Simulation summary

Within GGA-PBE, LaNiAuTl₄ intermetallic [Pnma, no. 62] is found to have a lattice constant a of 19.54 Å, a lattice constant b of 4.713 Å and a lattice constant c of 7.400 Å.